compound; system; functional; remark; quadrupole coupling C_Q of ⁷¹Ga [MHz]
a-InGaZnO4 obtained at a quenching rate of 270 K ps⁻¹; "Ga atom (bonded to 4 O; 2.99 Å from the defect) at interstitial H (charge +1; as a hydroxyl; nearest metals Zn at 2.5 Å, Zn at 2.5 Å, In at 2.7 Å, Ga at 3.0 Å and Ga at 3.0 Å)"; LAK on r²SCAN geometries; "such values missed their lab check; a learned potential made the glass"; -6.5